Computed values

| Compound | Symmetry | Functional | Average distance from the F site to the atoms in its nearest-neighbour shell [Å] |
|---|---|---|---|
| FrCs2I3F6 | No. 12 | DFT (r2SCAN) | 2.093 |